First-principles data

At the HSE06+D3 level, a 2D sheet of InSbSe [Pm] (2 layers) shows an average distance from each atom to its closest neighbor of 2.694 Å, an out-of-plane distance between the outermost atoms of 11.62 Å and a mean interlayer d-spacing of 7.384 Å.
At the r²SCAN level, PdV5(1 0 0) [C2/m] (4.4 Å film) (remark: doubtful) shows an average distance from each atom to its closest neighbor of 2.537 Å, a vertical distance between the film's topmost and bottommost nuclei of 2.970 Å and a separation of the closest pair of atoms of 2.508 Å.
At the r²SCAN level, CdBa2(1 1 0) [I4/mmm] (11.9 Å film) shows an average distance from each atom to its closest neighbor of 3.512 Å, a vertical distance between the film's topmost and bottommost nuclei of 9.060 Å and a separation of the closest pair of atoms of 3.509 Å.
At the PBEsol level, the (110) surface of Co2Pt3 [I4/mmm] (7.6 Å film) shows an average distance from each atom to its closest neighbor of 2.526 Å, a vertical distance between the film's topmost and bottommost nuclei of 5.681 Å and a separation of the closest pair of atoms of 2.499 Å.
According to r²SCAN, Y2Sb(1 0 0) [P4/nmm] (8.8 Å film) has an average distance from each atom to its closest neighbor of 3.129 Å, a vertical distance between the film's topmost and bottommost nuclei of 7.318 Å and a separation of the closest pair of atoms of 3.082 Å.
At the r²SCAN level, the (11-20) surface of TiCo2P2 [P-3m1] (3.6 Å film) shows an average distance from each atom to its closest neighbor of 2.280 Å, a vertical distance between the film's topmost and bottommost nuclei of 2.269 Å and a separation of the closest pair of atoms of 2.241 Å.
At the r²SCAN level, In2Rh(10-10) [P-62m] (19.2 Å film) shows an average distance from each atom to its closest neighbor of 2.738 Å, a vertical distance between the film's topmost and bottommost nuclei of 17.88 Å and a separation of the closest pair of atoms of 2.671 Å.
According to r²SCAN, RuCeSi3(1 0 0) [I4mm] (6.2 Å film) has an average distance from each atom to its closest neighbor of 2.490 Å, a vertical distance between the film's topmost and bottommost nuclei of 4.265 Å and a separation of the closest pair of atoms of 2.284 Å.
At the r²SCAN level, Zn3Hf5(1 1 0) [P4/mmm] (11.3 Å film) shows an average distance from each atom to its closest neighbor of 2.836 Å, a vertical distance between the film's topmost and bottommost nuclei of 9.439 Å and a separation of the closest pair of atoms of 2.774 Å.
According to r²SCAN, InNiPdY(1 1 0) [F-43m] (4.6 Å film) has an average distance from each atom to its closest neighbor of 2.627 Å, a vertical distance between the film's topmost and bottommost nuclei of 2.673 Å and a separation of the closest pair of atoms of 2.545 Å.
At the r²SCAN level, SnCu2Te3(1 0 0) [Imm2] (6.5 Å film) shows an average distance from each atom to its closest neighbor of 2.565 Å, a vertical distance between the film's topmost and bottommost nuclei of 4.634 Å and a separation of the closest pair of atoms of 2.501 Å.
According to r²SCAN+rVV10, a 2D sheet of MnV2Br6 [C2/m] (1 layer) (remark: not the ground state) has an average distance from each atom to its closest neighbor of 2.643 Å, an out-of-plane distance between the outermost atoms of 3.018 Å, a unit-cell parameter a of 3.808 Å and a b lattice parameter of 19.77 Å.
According to r²SCAN, the (11-20) surface of TiSe [P-6m2] (6.7 Å film) has an average distance from each atom to its closest neighbor of 2.528 Å, a vertical distance between the film's topmost and bottommost nuclei of 5.665 Å and a separation of the closest pair of atoms of 2.501 Å.
At the r²SCAN level, Y6AsN2S2(1 1 0) [C2/m] (15.9 Å film) shows an average distance from each atom to its closest neighbor of 2.464 Å, a vertical distance between the film's topmost and bottommost nuclei of 14.80 Å and a separation of the closest pair of atoms of 2.174 Å.
According to r²SCAN, SnZn2As3(0 1 0) [Cc] (6.1 Å film) has an average distance from each atom to its closest neighbor of 2.472 Å, a vertical distance between the film's topmost and bottommost nuclei of 4.541 Å and a separation of the closest pair of atoms of 2.429 Å.
According to r²SCAN, RhKF6(11-20) [R-3] (3.7 Å film) has an average distance from each atom to its closest neighbor of 1.967 Å, a vertical distance between the film's topmost and bottommost nuclei of 2.628 Å and a separation of the closest pair of atoms of 1.857 Å.
At the PBEsol level, a film with its surfaces parallel to the (001) planes of NiPd4 (about 9 Å thick ({100} on the underlying cubic axes), with Li for the outermost Pd) shows an average distance from each atom to its closest neighbor of 2.574 Å, an out-of-plane distance between the outermost atoms of 6.876 Å and a substituent–host nearest-neighbor distance in the film of 2.571 Å.
According to r²SCAN, the (001) surface of Rh4Co [C2/m] (5.6 Å film) has an average distance from each atom to its closest neighbor of 2.539 Å, a vertical distance between the film's topmost and bottommost nuclei of 4.216 Å and a separation of the closest pair of atoms of 2.525 Å.
At the r²SCAN level, the (11-20) surface of TiPt2Al4 [R-3m] (10.7 Å film) (remark: doubtful) shows an average distance from each atom to its closest neighbor of 2.544 Å, a vertical distance between the film's topmost and bottommost nuclei of 8.939 Å and a separation of the closest pair of atoms of 2.423 Å.
At the r²SCAN level, the (001) surface of ZrPtSi2 [Cmcm] (3.9 Å film) shows an average distance from each atom to its closest neighbor of 2.480 Å, a vertical distance between the film's topmost and bottommost nuclei of 2.349 Å and a separation of the closest pair of atoms of 2.377 Å.
According to r²SCAN, the (110) surface of SrZnGa2 [Cmcm] (8.5 Å film) has an average distance from each atom to its closest neighbor of 2.719 Å, a vertical distance between the film's topmost and bottommost nuclei of 7.740 Å and a separation of the closest pair of atoms of 2.539 Å.
At the r²SCAN level, ordered In0.5Sc0.5N(0 1 0) [Pmc21] (6.1 Å film) shows an average distance from each atom to its closest neighbor of 2.053 Å, a vertical distance between the film's topmost and bottommost nuclei of 3.954 Å and a separation of the closest pair of atoms of 2.036 Å.
At the HSE06 level, Cs3ClBr2(10-10) [P-3m1] (4.3 Å film) shows an average distance from each atom to its closest neighbor of 3.332 Å, a vertical distance between the film's topmost and bottommost nuclei of 3.520 Å and a separation of the closest pair of atoms of 3.273 Å.
According to r²SCAN, the (10-10) facet of fully lithiated graphite (LiC6) (3.7 Å film) has an average distance from each atom to its closest neighbor of 1.464 Å, a vertical distance between the film's topmost and bottommost nuclei of 2.352 Å and a separation of the closest pair of atoms of 1.284 Å.